DFT results

Calculations on Cs₆Cr₂O₇ (P2₁/c, #14) with r2SCAN+U yield a heat capacity per unit mass at constant volume and 298 K of 0.319 J/g·K. With DFT (r2SCAN), we obtain for ullmannite-type IrSbS (T/K = 300) a cutoff frequency for 50% of the phonon heat transport in 100 nm grains of 81 cm-1 and a cutoff frequency for 90% of the phonon heat transport in 100 nm grains of 125 cm-1. Calculations on Cu3NbSe2S2 (Cmm2) with DFT (r2SCAN) yield a 44 component of the elastic stiffness tensor in Voigt notation of 20.3 GPa, a 55 component of the elastic stiffness tensor in Voigt notation of 20.0 GPa and a 66 component of the elastic stiffness tensor in Voigt notation of 37.6 GPa. With r2SCAN with spin–orbit coupling, we obtain for n-type conduction in Te₂Se (R3m, #160) (remark: The undoped crystal's own electrons and holes change the coefficient by 10 μV/K or more up to 10¹⁹ per cm³ at 600 K and up to 10²⁰ at 900 K, and the second set's often at heavier doping and lower temperature too. Those values hang on the gap, and on giving electrons and holes the same relaxation time. r2SCAN usually makes a gap too narrow. HSE06 gives these bands a gap of 0.41 eV) a thermopower S with 1e+18 carriers/cm³ at 900 K of -31 μV K⁻¹, a thermopower S with 1e+19 carriers/cm³ at 900 K of -114 μV K⁻¹, a thermopower S with 1e+20 carriers/cm³ at 900 K of -212 μV K⁻¹ and a thermopower S with 1e+21 carriers/cm³ at 900 K of -83 μV K⁻¹. Calculations on Cs2SiS3 (C2/m) with r2SCAN and r2SCAN+rVV10 yield a frequency of the highest polar LO mode of 618 cm-1. With DFT (r2SCAN), we obtain for CdSiAsP (I2₁2₁2₁, #24) a frequency ω of the strongest infrared-active mode of 461 cm-1, a maximum IR mode intensity of 297 km/mol, a total infrared absorption intensity of 1286 km/mol and a frequency of the highest polar LO mode of 479 cm-1. With DFT (r2SCAN), we obtain for CdGeO₃ ilmenite (R3̄, #148) a single-axis rms displacement u_rms (Cd, 298 K) of 0.079 angstrom, a single-axis rms displacement u_rms (Ge, 298 K) of 0.062 angstrom and a single-axis rms displacement u_rms (O, 298 K) of 0.077 angstrom. Calculations on marcasite RuP₂ with HSE06 with spin–orbit coupling yield an intrinsic S at 600 K of 346 μV K⁻¹ and an intrinsic S at 900 K of 216 μV K⁻¹.